Q: What does harmonic transition-state theory on optB88-vdW//rev-vdW-DF2 give for the reaction Mo(N(CH3)2)4* → Mo(N(CH3)2)3* + N(CH3)2* on Mo(321) precovered with 10.8 O per nm² (slab cell with a surface area of 1.67 nm²) (remark: the same calculation in rev-vdW-DF2 missed its lab check on clean surfaces' barriers; the barrier may be far too high, as the path may not begin at the reactant's lowest pose; the layer rearranges into a higher form than its reference, and a lower one may exist; may be too fast, as any rise to the separated fragments isn't counted)?
A: The log₁₀ of the reaction probability per gas-surface collision at 300 °C, without blocking by the layer is 0.0.

Q: What does harmonic transition-state theory on optB88-vdW//rev-vdW-DF2 give for the reaction Ru(cymene)(chd)* → Ru(chd)* + cymene* on Ru(0001) precovered with 3.8 NH per nm² (1.59 nm² cell, chd: 1,3-cyclohexadiene, cymene: p-cymene) (remark: the same calculation in rev-vdW-DF2 missed its lab check on clean surfaces' barriers; any barrier to entering the layer is left out; DFT didn't follow the whole path; the saddle is mainly another motion than the bond's breaking; may be too fast, as any rise to the separated fragments isn't counted)?
A: The log₁₀ of the reaction probability per gas-surface collision at 300 °C, without blocking by the layer is -4.4.